DFT results

compound	symmetry	system	theory	result
baddeleyite-type NbON	P21/c	-	r2SCAN meta-GGA	density 6.35 g/cm³; energy above competing phases -68 meV/atom; cohesive energy 6.68 eV/atom
TiRuP	#189	-	r2SCAN+rVV10	shear modulus 112 GPa; Young's modulus 292 GPa
Ga₂Si₂O₇	#14	(100) surface plane	r2SCAN meta-GGA	surface energy 0.76 J/m²
KCoO₂	#122	-	r2SCAN+U+rVV10	bulk modulus 66 GPa
Pd₂HfS₆	#164	-	r2SCAN+rVV10, without spin-orbit coupling, averaged at 300 K, over all directions	mean hole mass 1.30 mₑ
ZnMoN₂	#186	-	r2SCANh	volume 10.4 Å³ per atom
MgInAlS₄	#82	-	G0W0 with spin-orbit coupling	theoretical band gap 4.35 eV
Zn₂WO₄	#15	(010) surface plane	r2SCAN+U	surface energy 0.29 J/m²